{"compound": "Co(0001) (clean surface)", "system": "surface Co atom (bonded to 9 Co, and to C and Mo of the adsorbate; level with the adsorbate-free surface's top heavy atom) beside intact adsorbed Mo(CO)6, adsorbate coverage of 1.19 per nm²", "method": "r2SCAN+rVV10", "remark": "at best metastable, as a reacted form is lower", "shortest Co–Co bond [Å]": 2.38, "Co-Co bond length (max) [Å]": 2.60, "bond length between surface Co and adsorbate C [Å]": 1.90, "bond length between surface Co and adsorbate Mo [Å]": 2.62}